* a C dangling bond (backed by three Si) with P in place of the C near the interface of SiO2 on the polar faces of 4H-SiC, 1.0 Å into the 4H-SiC from interface 2, the C face, (000-1), of 4H-SiC against SiO2: HSE06 hybrid DFT (remark: one site in one model; not checked against measurements) passivation reaction energy (negative if exothermic) exchanging atoms with black P and graphite (Fermi level at mid-gap of 4H-SiC) -1.07 eV